Relaxed structures from a DFT study of the ligand transfer F* + GeCl4 → Cl* + GeFCl3, which hands Cl to a top Al atom (originally bonded to 2 O and 2 F) on amorphous Al2O3 with 7.2 F per nm²

They can include metastable forms and reference structures, such as a clean host or a free molecule. Learned potentials proposed many of the starting structures, and made any amorphous part.

A slab (Al36Cl4F8GeH6O53), relaxed in r2SCAN+rVV10 with the first 52 atoms held:
108
Lattice="10.3634 0 0 -0.0736 10.699 0 0 0 27.5" pbc="T T F"
H 0.559 4.656 6
H 9.607 0.713 6.199
H 5.632 10.403 6.731
O 0.467 5.129 6.829
O 9.748 10.666 6.761
H 9.216 6.821 7.071
O 5.081 10.394 7.52
H 5.85 3.325 7.611
H 1.074 0.032 7.696
O 8.667 6.339 7.703
O 9.895 2.857 7.856
O 7.309 9.059 7.923
O 7.394 1.112 8.008
O 5.21 2.731 8.013
O 2.407 3.369 8.13
Al 9.449 4.684 8.081
Al 1.776 5.05 8.104
O 2.843 6.349 8.106
Al 8.641 10.293 8.097
O 1.708 0.529 8.281
Al 1.059 2.227 8.485
Al 5.694 1.061 8.626
O 7.882 4.029 8.639
O 9.609 8.793 8.656
Al 8.473 2.212 8.85
Al 5.698 9.097 8.78
Al 8.071 7.672 8.858
O 3.776 9.044 9.201
Al 3.864 3.176 9.336
O 0.419 4.942 9.326
O 9.387 0.712 9.424
Al 3.141 7.388 9.432
O 4.031 1.361 9.509
O 6.329 7.542 9.528
Al 2.936 10.63 9.5
O 5.972 10.427 9.972
Al 6.879 4.149 10.114
O 0.801 2.328 10.245
O 5.134 4.168 10.174
Al 10.305 8.272 10.16
O 1.593 7.613 10.329
O 9.011 7.104 10.36
O 7.605 2.534 10.503
O 2.728 4.054 10.619
Al 0.226 0.58 10.739
O 4.096 6.629 10.674
Al 0.954 4.024 10.781
O 1.936 10.629 10.955
O 7.274 5.504 11.122
Al 5.875 6.843 11.183
O 9.971 9.604 11.252
Al 4.009 4.947 11.604
Al 5.907 10.126 11.648
Al 8.886 5.895 11.693
O 10.037 4.499 11.907
Al 1.993 7.338 12.036
Al 8.095 1.862 12.082
O 9.795 1.276 12.247
O 6.33 8.456 12.192
O 2.375 5.741 12.42
O 6.953 0.589 12.544
O 5.288 5.866 12.575
O 4.434 10.582 12.574
O 0.324 7.498 12.706
Al 2.589 10.451 12.689
Al 10.047 9.178 12.932
O 2.835 8.54 13.036
O 8.036 3.185 13.239
O 3.72 3.938 13.178
O 2.313 1.518 13.266
O 8.709 5.895 13.522
O 0.949 10.203 13.549
Al 0.548 1.229 13.687
Al 9.625 4.158 13.754
Al 5.523 0.524 13.937
Al 7.024 8.543 13.884
O 8.757 8.62 13.914
Al 2.442 4.945 14.029
O 5.479 2.27 14.113
Al 3.631 2.433 14.092
Al 5.214 5.901 14.286
Al 10.172 6.801 14.316
O 0.694 5.23 14.385
O 0.003 2.653 14.54
Al 6.928 3.129 14.638
O 6.5 7.111 14.741
Al 2.894 7.915 14.71
O 3.528 6.254 14.795
O 6.53 10.059 14.769
F 9.504 0.284 15.008
F 3.984 0.732 14.952
O 6.246 4.703 15.062
Al 7.724 5.799 15.18
F 1.187 7.729 15.163
F 2.714 3.464 15.259
O 8.66 4.273 15.472
Al 7.919 0.121 15.725
O 7.704 1.887 15.732
F 3.731 8.902 15.716
F 9.123 6.803 15.784
Al 9.31 2.721 15.986
F 8.001 10.031 17.157
F 10.03 2.337 17.41
Cl 4.276 4.268 17.798
Cl 6.996 6.439 17.796
Ge 6.037 4.809 18.822
Cl 7.388 3.196 18.884
Cl 5.583 5.491 20.761

A slab (Al36Cl4F8GeH6O53), relaxed in r2SCAN+rVV10 with the first 52 atoms held:
108
Lattice="10.3634 0 0 -0.0736 10.699 0 0 0 27.5" pbc="T T F"
H 0.559 4.656 6
H 9.607 0.713 6.199
H 5.632 10.403 6.731
O 0.467 5.129 6.829
O 9.748 10.666 6.761
H 9.216 6.821 7.071
O 5.081 10.394 7.52
H 5.85 3.325 7.611
H 1.074 0.032 7.696
O 8.667 6.339 7.703
O 9.895 2.857 7.856
O 7.309 9.059 7.923
O 7.394 1.112 8.008
O 5.21 2.731 8.013
O 2.407 3.369 8.13
Al 9.449 4.684 8.081
Al 1.776 5.05 8.104
O 2.843 6.349 8.106
Al 8.641 10.293 8.097
O 1.708 0.529 8.281
Al 1.059 2.227 8.485
Al 5.694 1.061 8.626
O 7.882 4.029 8.639
O 9.609 8.793 8.656
Al 8.473 2.212 8.85
Al 5.698 9.097 8.78
Al 8.071 7.672 8.858
O 3.776 9.044 9.201
Al 3.864 3.176 9.336
O 0.419 4.942 9.326
O 9.387 0.712 9.424
Al 3.141 7.388 9.432
O 4.031 1.361 9.509
O 6.329 7.542 9.528
Al 2.936 10.63 9.5
O 5.972 10.427 9.972
Al 6.879 4.149 10.114
O 0.801 2.328 10.245
O 5.134 4.168 10.174
Al 10.305 8.272 10.16
O 1.593 7.613 10.329
O 9.011 7.104 10.36
O 7.605 2.534 10.503
O 2.728 4.054 10.619
Al 0.226 0.58 10.739
O 4.096 6.629 10.674
Al 0.954 4.024 10.781
O 1.936 10.629 10.955
O 7.274 5.504 11.122
Al 5.875 6.843 11.183
O 9.971 9.604 11.252
Al 4.009 4.947 11.604
Al 5.912 10.12 11.648
Al 8.89 5.891 11.678
O 10.032 4.492 11.903
Al 1.986 7.331 12.037
Al 8.097 1.861 12.082
O 9.8 1.282 12.247
O 6.344 8.452 12.195
O 2.359 5.73 12.414
O 6.96 0.582 12.541
O 5.285 5.873 12.577
O 4.439 10.573 12.576
O 0.316 7.493 12.698
Al 2.591 10.451 12.691
Al 10.05 9.175 12.931
O 2.826 8.533 13.037
O 8.029 3.179 13.241
O 3.726 3.953 13.19
O 2.317 1.514 13.282
O 8.689 5.898 13.496
O 0.953 10.2 13.546
Al 0.542 1.225 13.702
Al 9.621 4.151 13.746
Al 5.534 0.526 13.932
Al 7.029 8.535 13.894
O 8.773 8.582 13.927
Al 2.413 4.945 14.031
O 5.485 2.272 14.097
Al 3.633 2.443 14.102
Al 5.176 5.897 14.287
Al 10.13 6.827 14.32
O 0.661 5.249 14.382
O 0.001 2.659 14.557
Al 6.926 3.128 14.655
O 6.477 7.108 14.75
Al 2.858 7.919 14.715
O 3.495 6.259 14.797
O 6.546 10.057 14.765
F 9.498 0.296 14.929
F 4.01 0.73 14.958
O 6.221 4.707 15.064
Al 7.704 5.786 15.084
F 2.664 3.477 15.234
F 1.148 7.743 15.168
O 8.62 4.269 15.442
Al 7.939 0.118 15.714
O 7.712 1.879 15.745
F 3.697 8.909 15.717
F 9.05 6.769 15.791
Al 9.299 2.746 15.998
F 8.173 9.959 17.079
Cl 2.089 0.624 17.447
F 9.948 2.459 17.471
Cl 4.705 2.94 17.527
Cl 5.317 10.338 18.084
Ge 3.926 1.132 18.355
Cl 3.597 1.439 20.418

A slab (Al36Cl4F8GeH6O53), relaxed in r2SCAN+rVV10 with the first 52 atoms held:
108
Lattice="10.3634 0 0 -0.0736 10.699 0 0 0 27.5" pbc="T T F"
H 0.559 4.656 6
H 9.607 0.713 6.199
H 5.632 10.403 6.731
O 0.467 5.129 6.829
O 9.748 10.666 6.761
H 9.216 6.821 7.071
O 5.081 10.394 7.52
H 5.85 3.325 7.611
H 1.074 0.032 7.696
O 8.667 6.339 7.703
O 9.895 2.857 7.856
O 7.309 9.059 7.923
O 7.394 1.112 8.008
O 5.21 2.731 8.013
O 2.407 3.369 8.13
Al 9.449 4.684 8.081
Al 1.776 5.05 8.104
O 2.843 6.349 8.106
Al 8.641 10.293 8.097
O 1.708 0.529 8.281
Al 1.059 2.227 8.485
Al 5.694 1.061 8.626
O 7.882 4.029 8.639
O 9.609 8.793 8.656
Al 8.473 2.212 8.85
Al 5.698 9.097 8.78
Al 8.071 7.672 8.858
O 3.776 9.044 9.201
Al 3.864 3.176 9.336
O 0.419 4.942 9.326
O 9.387 0.712 9.424
Al 3.141 7.388 9.432
O 4.031 1.361 9.509
O 6.329 7.542 9.528
Al 2.936 10.63 9.5
O 5.972 10.427 9.972
Al 6.879 4.149 10.114
O 0.801 2.328 10.245
O 5.134 4.168 10.174
Al 10.305 8.272 10.16
O 1.593 7.613 10.329
O 9.011 7.104 10.36
O 7.605 2.534 10.503
O 2.728 4.054 10.619
Al 0.226 0.58 10.739
O 4.096 6.629 10.674
Al 0.954 4.024 10.781
O 1.936 10.629 10.955
O 7.274 5.504 11.122
Al 5.875 6.843 11.183
O 9.971 9.604 11.252
Al 4.009 4.947 11.604
Al 5.909 10.121 11.645
Al 8.89 5.89 11.678
O 10.031 4.49 11.904
Al 1.99 7.336 12.038
Al 8.093 1.861 12.083
O 9.794 1.283 12.246
O 6.339 8.456 12.198
O 2.366 5.734 12.416
O 6.948 0.589 12.543
O 5.286 5.872 12.578
O 4.433 10.581 12.554
O 0.323 7.496 12.703
Al 2.588 10.458 12.691
Al 10.046 9.176 12.932
O 2.828 8.54 13.039
O 8.022 3.178 13.245
O 3.727 3.944 13.185
O 2.3 1.529 13.263
O 8.697 5.898 13.496
O 0.946 10.205 13.549
Al 0.537 1.229 13.7
Al 9.62 4.149 13.748
Al 5.52 0.52 13.924
Al 7.025 8.543 13.897
O 8.767 8.58 13.92
Al 2.422 4.943 14.029
O 5.473 2.262 14.147
Al 3.622 2.436 14.098
Al 5.184 5.9 14.29
Al 10.145 6.822 14.32
O 0.669 5.242 14.381
O -0.008 2.652 14.566
Al 6.925 3.131 14.662
O 6.483 7.11 14.749
Al 2.881 7.919 14.714
O 3.502 6.252 14.795
O 6.535 10.065 14.77
F 9.452 0.28 14.926
F 3.967 0.684 14.901
O 6.226 4.71 15.071
Al 7.711 5.793 15.083
F 2.682 3.473 15.245
F 1.17 7.74 15.171
O 8.63 4.282 15.442
Al 7.908 0.142 15.734
F 3.8 8.87 15.685
O 7.712 1.906 15.773
F 9.063 6.778 15.788
Al 9.306 2.766 16.017
Cl 1.559 0.096 16.847
F 8.058 10.044 17.149
F 9.975 2.547 17.495
Cl 4.306 2.137 17.679
Ge 2.964 0.629 18.352
Cl 4.017 9.627 18.887
Cl 1.913 1.367 20.022
